Computed values

[rVV10] PtWTe4 in P2/m (remark: without LO-TO splitting): top zone-centre optical mode = 175 1/cm